Calculations on Ir1 O6 Ru1 Sr2 (space group R-3, #148) with r²SCAN shifted to the HSE06 gap yield a refractive index at long wavelengths of 4.59, an electronic permittivity of 21.0, a refractive index at 589 nm of 2.80, a birefringence at long wavelengths of 0.182, a birefringence at 589 nm of 0.041 and an onset of direct absorption at 1 per μm of 0.85 eV. Calculations on Mg2PdAl3 (space group R-3m) with r²SCAN yield a volume of 17.1 Å³ per atom.